DFT results

Q: What does DD-RSH-CAM give for In₂Sb₂S₃Se₃ [#160] (on the lattice of Bi2Sb2S3Se3)?
A: The computed E_gap is 1.2 eV.

Q: What does DFT-PBEsol give for Rb₆ICl₅ [#189]?
A: The incompressibility is 14 GPa.

In the lab, Mn3ZnC (Pm-3m) shows an ordered moment of 1.6 μB (cubic, for Mn, ferromagnetic cubic phase, between 233 K and 380 K).
Task: estimate the vdW-DF-C09 result for Mn3ZnC [Pm-3m].
Answer: density of states N(E) averaged over approximately E_F ± 0.4 eV 0.815 states/eV per atom, spin polarisation in the vicinity of the Fermi level -34.34 % and maximum local spin moment 2.442 μB

Q: What does r2SCAN+SOC give for Mg₂Sc₂Ag₃Zn [#115]?
A: The formation enthalpy is -0.3 eV/atom.

Task: estimate the DFT-PBEsol result for Ga₂Al₃N₃P₂ [#160] (at 2.5 GPa) (remark: without LO-TO splitting).
Answer: maximum zone-center phonon frequency (no LO-TO splitting) 703 cm^-1

Q: What does SCAN+rVV10 give for Y3GaAl2N6 [P3m1]?
A: The formation enthalpy is -1.4 eV/atom.

Q: What does DFT-PBEsol give for LaAgAu3In [R3m]?
A: The Debye temperature from elastic wave velocities is 185.8 K.

Q: What does DFT (r2SCAN) give for Sn₄ZnPbS₂Te₄ [#8]?
A: The shear sound speed (polycrystalline) is 1.324 km s⁻¹ and the Debye temperature from elastic wave velocities is 139.2 K.

Q: What does DD-r2SCANH give for KAlC₂O₆ [#148]?
A: The computed minimum direct band gap is 9.738 eV.

Q: What does DFT (r2SCAN) give for TaAuCu [#187]?
A: The electrical resistivity at 300 K is 15 μΩ-cm.

Q: What does DFT-PBEsol give for SrSF6 [C2]?
A: The mass density is 3.288 g/cm³ and the mean distance between the strontium site and the 10 closest atoms is 2.692 Å.

Q: What does DFT-PBEsol give for AgPN₂ [#122] (remark: doubtful: two programs disagree under PBEsol)?
A: The Tr(κ_L)/3 at 300 K is 12.55 W m-1 K-1, the basal-plane (⊥ c) lattice thermal conductivity at T = 300 K is 11.87 W m-1 K-1, the lattice thermal conductivity κ_L along c at 300 K is 13.90 W m-1 K-1 and the orientation-averaged phonon thermal conductivity at 300 K for isotopically pure material is 12.60 W m-1 K-1.